First-principles data

Compound  Case  Method  Remark  Total spin-up minus spin-down population of the Au atoms [electrons]  Total spin-up minus spin-down population of the Cr atoms [electrons]  Total spin-up minus spin-down population of the Si atoms [electrons]
diamond cubic silicon  nearest-neighbor Au_Si–Crᵢ pair, 0 charge state, S = 3/2, near-C3v symmetry  DD-PBE0 on HSE06 geometries  may be spin-contaminated; sensitive to the k-mesh  -0.16  3.29  -0.12